MnPt<sub>5</sub> (space group Cmmm) was studied in DFT-r2SCAN, where its magnetic moment equals 0.87 μB/atom.
Within PBEsol+SOC, Heusler MnCo<sub>2</sub>Si (-0.5% (001) biaxial strain) is found to have a magnetic moment of 1.25 μB/atom. In the lab, unstrained MnCo2Si (Fm-3m) shows a saturation moment per atom of 1.27 μB.
Co4CuAgAl2 (space group Cmmm) was studied in PBEsol+SOC, where its magnetic moment equals 0.54 μB/atom.
BaLaV<sub>2</sub>O<sub>5</sub> (space group P4/mmm) was studied in vdW-DF2, where its magnetic moment equals 0.43 μB/atom.
Within PBEsol+SOC, L12 Mn3Ge (space group Pm-3m) (+1% biaxial strain in the (001) plane) is found to have a magnetic moment of 1.80 μB/atom. In the lab, unstrained Mn3Ge (D0_22, I4/mmm) shows a saturation moment per atom of 0.23 μB (298 K, composition Mn3.4Ge).
Ca<sub>2</sub>VO<sub>4</sub> (space group I4/mmm) was studied in rMS-RPBEl, where its magnetic moment equals 0.14 μB/atom.
Sr<sub>2</sub>Mn<sub>2</sub>OTe<sub>2</sub>F<sub>2</sub> (space group I4/mmm) was studied in PBEsol+SOC, where its magnetic moment equals 0.00 μB/atom.
Within PBEsol+SOC, La<sub>2</sub>FeZnO<sub>6</sub> (space group R-3) (at p = 5 GPa) is found to have a magnetic moment of 0.20 μB/atom.
Within r2SCAN+rVV10, Ba<sub>2</sub>V<sub>3</sub>O<sub>9</sub> (space group P2<sub>1</sub>) (+1% (001) biaxial strain) is found to have a magnetic moment of 0.07 μB/atom.
Within HSE12s, CdI2-type VTe<sub>2</sub> is found to have a magnetic moment of 0.55 μB/atom.
MnAu<sub>3</sub>S<sub>4</sub> (space group I-42m) was studied in DFT-HSE06, where its magnetic moment equals 0.39 μB/atom.
Within rVV10, MnPd<sub>2</sub>O<sub>6</sub> (space group P-31m) is found to have a magnetic moment of 0.33 μB/atom.
VSb<sub>4</sub> (space group C2/c) was studied in DFT (LDA), where its magnetic moment equals 0.00 μB/atom.
MnFeZn<sub>4</sub> (space group P4/mmm) was studied in WC, where its magnetic moment equals 0.79 μB/atom.
Au4Cr (space group I4/m) was studied in OFR2 (remark: not the ground state), where its magnetic moment equals 0.78 μB/atom.
Within rVV10, ReSeTe (space group P3m1) (at the lattice parameters of CrSeTe) is found to have a magnetic moment of 0.34 μB/atom.
Within DFT (LDA), CoPt2Ni (space group P2/m) is found to have a magnetic moment of 0.76 μB/atom.
Within HISS, Nb<sub>2</sub>Mn<sub>3</sub>Sn (space group R-3m) (at the lattice parameters of Nb<sub>2</sub>Mn<sub>3</sub>Ge) is found to have a magnetic moment of 2.02 μB/atom.
BaGd<sub>2</sub>O<sub>3</sub> (space group C2/m) was studied in optPBE-vdW, where its magnetic moment equals 0.00 μB/atom.
Within DFT-HSE06, Co4Pt (space group I4/m) is found to have a magnetic moment of 1.74 μB/atom.
Within BLYP, LiFeF<sub>6</sub> (space group P312) (at the lattice parameters of LiRuF<sub>6</sub>) is found to have a magnetic moment of 0.38 μB/atom.
Fe<sub>3</sub>Ga (space group Immm) was studied in SCAN, where its magnetic moment equals 1.91 μB/atom.
CaMnSi2O6 (space group R-3) was studied in DFT-r2SCAN, where its magnetic moment equals 0.50 μB/atom.
Within DFT-HSE06, RuCo<sub>3</sub> (space group R-3m) is found to have a magnetic moment of 1.76 μB/atom.
TiCu2Al2 (space group I4/mmm) was studied in rev-vdW-DF2, where its magnetic moment equals 0.16 μB/atom.
Within DFT-r2SCAN, GdCuO<sub>2</sub> (space group P6<sub>3</sub>/mmc) (at p = 3 GPa) is found to have a magnetic moment of 1.75 μB/atom.
NaPVO<sub>4</sub> (space group I-4) (at the lattice parameters of NaBVO<sub>4</sub>) was studied in DFT-PBEsol, where its magnetic moment equals 0.43 μB/atom.
VZr<sub>2</sub>Se<sub>2</sub>S<sub>4</sub> (space group C2/m) was studied in DFT-r2SCAN, where its magnetic moment equals 0.11 μB/atom.
Within DFT (LDA), MnCo<sub>2</sub>Ga<sub>3</sub> (space group P4/mmm) is found to have a magnetic moment of 0.41 μB/atom.
Within DFT-r2SCAN, Ba<sub>2</sub>NiSeO<sub>6</sub> (space group Fm-3m) (remark: not the ground state) is found to have a magnetic moment of 0.20 μB/atom.
Within DFT (LDA), VF2Cl2 (space group P2/c) (at 4.5 GPa) is found to have a magnetic moment of 0.20 μB/atom.
Within optB86b-vdW, Cs<sub>2</sub>Co<sub>4</sub>Se<sub>3</sub>S (space group Amm2) is found to have a magnetic moment of 0.34 μB/atom.